Computed values

* tetragonal AlInP2(001) [zincblende (100)]/cubic RuS2(100) stack: r²SCAN+rVV10 work of separation 1.42 J/m2, shortest interatomic distance across the interface 2.60 Å, interfacial dipole -0.410 eV
* orthorhombic ThS2(001) deposited on hexagonal WSe2(0001): r²SCAN+rVV10 with HSE06 band edges VBO (ThS2 relative to WSe2) -0.0716 eV, CBO (ThS2 relative to WSe2) 0.161 eV
* orthorhombic perovskite NaMgF3(001) deposited on pyrochlore La2Zr2O7(110): r²SCAN+rVV10 with HSE06 band edges VBO (NaMgF3 relative to La2Zr2O7) -3.24 eV, CBO (NaMgF3 relative to La2Zr2O7) 0.825 eV
* cubic KMgF3(110) deposited on rhombohedral BaTiO3(11-20): r²SCAN+rVV10 with HSE06 band edges VBO (KMgF3 relative to BaTiO3) -3.11 eV, CBO (KMgF3 relative to BaTiO3) 3.02 eV